DFT results

Calculations on aluminum on the gallium site next to lithium on the gallium site in GaN (net spin 1 μB at charge -1 and 0 μB at charge -2) with r2SCAN (remark: from an extrapolated curve; such barriers missed their lab check, and real ones can be far lower) yield a Marcus capture barrier (electron capture at charge -1) of 0.73 eV, a classical capture barrier from the configuration-coordinate curves (hole capture at charge -2) of 0.08 eV and a Marcus capture barrier (hole capture at charge -2) of 0.03 eV.
With r2SCAN ΔSCF on r2SCAN+rVV10 geometries, we obtain for a surface O atom (bonded to H and Si, and to Co of the adsorbate; level with the adsorbate-free surface's top heavy atom) beside the adsorbed product of the step O-Co(C5H5)* + HCOOH → O-Co(O2CH)* + CpH (earlier: CoCp2 binds at O-H and loses Cp as CpH) on α-cristobalite SiO₂(101) with 4.9 Q³ silanols/nm² (coverage 0.61 per nm²) (remark: its lab check passed, but had no case like this; the product may have lower forms) a core-level O 1s binding energy (from the vacuum level of the adsorbate-free surface, calibrated to one measured line) of 539.62 eV, a core-level O 1s binding-energy shift (relative to the substrate's own line) of 1.64 eV, an initial-state part of the O 1s shift (relative to the substrate's own line) of 1.42 eV and a final-state (screening) part of the O 1s shift (relative to the substrate's own line) of 0.22 eV.
With HSE06 ΔSCF on r2SCAN geometries, we obtain for an O atom (neighbours Zn at 1.91 Å (which has 4 O), In at 2.09 Å (5 O), In at 2.11 Å (5 O); 2.46 Å from the defect) at an O vacancy (charge 0; the missing O was bonded to 2 In and 1 Ga; nearest metals Ga at 1.5 Å, In at 1.7 Å, In at 2.5 Å, Ga at 2.8 Å and Zn at 3.1 Å) in a-InGaZnO (In:Ga:Zn = 2:3:1) (remark: not checked against measurements; a learned potential made the glass) a core-level O 1s binding-energy shift (relative to its element's mean in the defect-free film) of -0.08 eV.
Calculations on Ti on Ga's site at the Ga core of the 90° Shockley partial in GaAs in F-43m (Burgers vector 1/6⟨112⟩, line along ⟨110⟩, glide plane (111), core structure: glide set, with the double-period reconstruction, one defect per 16.0 Å of line) with HSE06 on r2SCAN geometries (remark: the same calculation in r2SCAN missed its lab check in Si) yield a binding energy to the dislocation (positive if they attract, Fermi level 0.45 eV above the valence band) of 0.48 eV and a binding energy to the dislocation (positive if they attract, Fermi level 1.19 eV above the valence band) of 0.46 eV.
With rev-vdW-DF2, we obtain for CH₄/CH₃-covered δ-Ni₂Si(100) (b < a < c, Ni-terminated, 7.6 CH₃/nm²) (1.05 nm² cell) (remark: the search may have missed a lower arrangement of the layer) a net Bader charge on the adsorbate of 0.00 e, a work function change on adsorption of -0.02 eV and a highest harmonic wavenumber of the adsorbate of 3059 cm-1.
Calculations on the reaction Al(CH3CH(CH2)CH3)2(Me-amd)* → Al(CH3CH(CH2)CH3)2* + Me-amd* on Al-terminated NiAl(100) (Me-amd: N,N'-dimethylacetamidinate) with rev-vdW-DF2 yield a Al-N distance in the transition state (breaking bond) of 3.51 Å, a magnitude of the transition state's imaginary frequency (rigid slab) of 32 cm-1 and a zero-point correction to the forward barrier of -0.08 eV.
Calculations on the reaction O-H* + (O)2TiCl2* → (O)3TiCl* + HCl (later ligand exchange; following O-H* + TiCl4 → O-TiCl3* + HCl and then O-H* + O-TiCl3* → (O)2TiCl2* + HCl; the grafted Ti is bonded to two O and one OH of the surface) on α-phase Al₂O₃(0001) surface after hydroxylation, with an areal density of bridging OH of 15.3 nm⁻² (1.37 nm² cell) with r2SCAN+rVV10 (remark: this method missed its lab check on barriers; a higher saddle may lie on the way; a lower path may exist; the products lie above the transition state; the saddle covers only part of the step) yield an activation barrier of 0.46 eV and an overall barrier (largest rise from any state to a later one, desorption included) of 1.11 eV.
With HSE06, we obtain for gadolinium on the boron site in zinc-blende BN a distance from the Gd atom to its nearest neighbour, N (charge +1) of 1.96 Å, a displacement of the Gd atom from the lattice site (charge +1) of 0.21 Å, a distance from the Gd atom to its nearest neighbour, N (charge 0) of 1.97 Å and a displacement of the Gd atom from the lattice site (charge 0) of 0.03 Å.
Calculations on the reactant complex of the gas-phase ligand exchange Hf(N(CH3)2)4 + SiCl4 → Hf(N(CH3)2)3Cl + SiCl3N(CH3)2 (singlet) with r2SCAN-D4//ωB97X-D3(BJ) (remark: not checked against measurements) yield an enthalpy at 298 K relative to the separated reactants of -44.5 kJ/mol.
With ωB97M-V/C-PCM//B3LYP-D4, we obtain for the oxidative reaction of HOCl with the Si–H bond of the silicon model cluster SiH(SiH₃)₂–H in aqueous medium (3 further explicit waters, etchant at 1 mol/L, one-step oxidation) (remark: this method missed its lab check) a Gibbs energy of the transition state relative to the separated reactants (Si-O forms, H-O forms, Si-H breaks, O-Cl breaks and H transfer, 25 °C) of 152.7 kJ/mol.
With HSE06 on r2SCAN geometries, we obtain for an H atom (of a hydroxyl; nearest O at 0.970 and 2.46 Å; its O has Zn at 2.01 Å (which has 4 O), In at 2.27 Å (5 O), In at 2.62 Å (7 O)) at interstitial H (charge +1; as a hydroxyl; nearest metals Zn at 2.4 Å, In at 2.7 Å, In at 2.8 Å, Zn at 2.9 Å and Ga at 3.2 Å) in a-InGaZnO (In:Ga:Zn = 1:4:1) (remark: such values missed their lab check, which had only other elements; a learned potential made the glass) a quadrupole coupling C_Q of ²H of 0.294 MHz and a field-gradient asymmetry η of 0.02.
With LDA, we obtain for α-PbO₂-structured TiO₂ with 2 Sc_Ti and 1 Mo_Ti substitutions in 16 formula units (lowest arrangement found, stress-free) (remark: the same calculation in r2SCAN+rVV10 missed its lab check; the rutile cell can't hold a distortion that may lower it; these methods wrongly put other TiO2 phases below rutile; the α-PbO2-type cell's phonons weren't tested) an energy relative to the rutile phase of -36.1 meV per formula unit.
With HSE06 on r2SCAN geometries, we obtain for an O atom (bonded to 3 In and 1 Zn; 3.52 Å from the defect) at interstitial H (charge -1; as a hydroxyl; nearest metals In at 2.3 Å, Zn at 2.5 Å, In at 2.5 Å, In at 2.7 Å and Zn at 3.0 Å) in a-InGaZnO (In:Ga:Zn = 5:1:3) (remark: such values missed their lab check; a learned potential made the glass; metals trap two of the electrons, and in HSE06 such forms are almost never as stable as charge +1; includes a lasting rearrangement of the glass) a quadrupole coupling C_Q of ¹⁷O of -2.64 MHz.
Calculations on Al on Hf's site next to Si on Hf's site in HfO2 in Pca21 (charge 0, spin 1/2, about C1 symmetry, nucleus: O with 1 Si at 1.67 Å and 2 Hf at 2.22 to 2.33 Å, 2.67 Å from the atom with the most spin) with HSE06 (remark: a lower, rearranged state exists; the electron may be partly the host's own; the sign means little, as η is near 1) yield a quadrupole coupling eQVzz/h of ¹⁷O of 4.48 MHz and a field-gradient asymmetry η of 0.92.
Calculations on B on O's site in MgO in Fm-3m (neutral, 3 unpaired electrons) with PBEsol yield a distance from B to Mg (the 6 nearest Mg) of 2.21 Å and a stretching force constant between B and Mg (the 6 nearest Mg) of 5.3 eV/Å².
Calculations on crystalline AlP (F-43m) containing 6.25 O_P impurities per hundred P sites (1.5×10²¹ cm⁻³) (periodic array of neutral dopants, at the undoped r2SCAN lattice, site symmetry 3m) with r2SCAN (remark: not checked against measurements) yield a mean nearest-neighbor distance of O of 2.220 Å, a shortest nearest-neighbor distance of O of 1.915 Å, a longest nearest-neighbor distance of O of 3.136 Å, a displacement of O from the lattice site of 0.64 Å, a magnetic moment per dopant of 0.98 μB and a mean nearest-neighbor distance of the replaced atom in the undoped host of 2.372 Å.
Calculations on the aqueous cleavage of the Ge-Ge bond of Ge(OH)3-GeH3 (a cluster model of germanium) by HF2⁻ with NH4⁺ (3 further explicit waters, etchant at 1 mol/L, its parts already together, associative path) with ωB97M-V/SMD//B3LYP-D4 (remark: this method missed its lab check; ωB97M-V's barriers for Ge and SiGe are far above those from measured etch rates) yield a gas-phase electronic part of the Gibbs energy barrier at 25 °C of 73.1 kJ/mol, a continuum solvation part of the Gibbs energy barrier at 25 °C of 25.1 kJ/mol, a zero-point part of the Gibbs energy barrier at 25 °C of -4.3 kJ/mol, a thermal enthalpy part of the Gibbs energy barrier at 25 °C of -2.0 kJ/mol and an entropic (-TΔS) part of the Gibbs energy barrier at 25 °C of 56.3 kJ/mol.
With PBEsol, we obtain for Co segregant at the coincidence interface between Ir(111) and β-Si₃N₄(0001) (one solute atom per 1.60 nm², matched at 25:3 surface cells, rotated by 30°, Si3N4 strained by 3.2% and 3.2%) (remark: not checked against measurements; an idealized interface, with no sites tried inside the Si3N4) a segregation energy from a substitutional site in bulk Ir (negative if bound) (most stable site) of -0.35 eV.
With r2SCAN, we obtain for sodium on the zinc site next to silicon on the zinc site in ZnO (charge +1, C1 symmetry, local vibrational mode: the 3rd highest of 4) (remark: its lab check passed, but had no case like this) an isotope shift of the harmonic wavenumber (³⁰Si in place of ²⁸Si at the defect's Si) of -12.0 cm-1.
With TASK on r2SCAN geometries, we obtain for heavily doped AlAs (F-43m) with 3.12% substitution of Al by Sn ([Sn] = 6.8×10²⁰ cm⁻³) (periodic array of neutral dopants, at the undoped r2SCAN lattice, no spin-orbit coupling) (remark: not checked against measurements; dopant states pin the Fermi level, so the carrier count is an estimate) a band velocity relative to the undoped band's (corrected for the array's band folding, conduction band, at the level that 0.5 electrons per dopant would reach) of 0.88, a spectral weight kept by the unfolded band (conduction band, at the level that 0.5 electrons per dopant would reach) of 81 %, a share of the band on Sn (conduction band, at the level that 0.5 electrons per dopant would reach) of 13 % and a share of the band on the replaced atom before doping (conduction band, at the level that 0.5 electrons per dopant would reach) of 1.7 %.
Calculations on PtF(acac)(g) → PtF(g) + acac(g) (acac: acetylacetonato) with ωB97M-V//ωB97X-D3(BJ) (remark: not checked against measurements) yield a bond dissociation energy at 0 K of 3.61 eV.
Calculations on the aqueous cleavage of the Si-N bond of Si(NH₂)(OH)₂-N(SiH₃)₂ (a cluster model of silicon nitride) by the HO₂⁻ anion with its O-O bond intact (3 further explicit waters, etchant at 1 mol/L, associative path) with PBE0-D3(BJ)/SMD//B3LYP-D4 (remark: this method missed its lab check; the change with temperature is unreliable; ωB97M-V's Si-N barriers are far below those from measured etch rates) yield a log10 of the Eyring rate per bond in s⁻¹ (80 °C, 1 mol/L of etchant) of 2.7.
Calculations on scission of surface-bound SiH(CH₃)₃ into surface-bound SiH(CH₃)₂ and CH₃ on Mo(110) predosed with F to 10.7 atoms/nm² (1.12 nm² cell) with harmonic transition-state theory on rev-vdW-DF2 (remark: this method missed its lab check on clean surfaces' barriers; the layer rearranges into a higher form than its reference, and a lower one may exist; the layer has a lower arrangement that the search missed; only an estimate, as no saddle converged; may be too fast, as any rise to the separated fragments isn't counted) yield a log10 of the forward rate constant in s⁻¹ (200 °C) of -2.9, a log10 of the forward rate constant in s⁻¹ (300 °C) of -0.3 and a log10 of the forward rate constant in s⁻¹ (400 °C) of 1.5.
With r2SCAN with a full core hole, we obtain for an O atom (neighbours Zn at 2.00 Å (which has 4 O), In at 2.12 Å (5 O), In at 2.20 Å (4 O), Zn at 2.27 Å (5 O); 2.88 Å from the defect) at an O vacancy (charge 0; the missing O was bonded to 3 In and 1 Zn; nearest metals Zn at 1.9 Å, In at 1.9 Å, In at 2.1 Å, In at 2.3 Å and Ga at 3.3 Å) in a-InGaZnO (In:Ga:Zn = 2:1:3) (remark: such values missed their lab check; a learned potential made the glass) a shift of the onset of the O K-edge absorption (relative to the same atom without the defect) of -0.86 eV and a shift of the centroid of the O K-edge absorption (relative to the same atom without the defect) of 0.05 eV.